First-principles data

Within r2SCAN+rVV10, H2 adsorbed on a full inhibitor layer of acetylacetone (enol) (bound by Hacac + OH* → C5H7O2* + H2O; 3.3 per nm²) on a-HfO2 with a surface OH coverage of 6.7 per nm² (1.19 nm² of surface per supercell) (remark: one patch of a glass that a learned potential made) is found to have a shortest distance from the molecule's H to the surface's Hf of 3.03 Å and a net Bader charge of the adsorbed molecule of -0.01 e.